Calculated properties

ZrTaCoNi3 (space group Cm), Cm atomic arrangement with 42% mixed pairs / EAM (force field) / polycrystalline shear wave velocity 2.514 km/s / Debye temperature from elastic constants 355.1 K
Mg2AgF5 (space group Cmcm) / PET-MAD-S 1.6 (machine-learned potential) (remark: without LO-TO splitting) / top zone-centre optical mode 539 1/cm